{"formula": "PtAgCu6", "sg": "P4/mmm", "xc": "r²SCAN", "a-axis lattice constant [Å]": 3.711, "lattice parameter c [Å]": 7.382}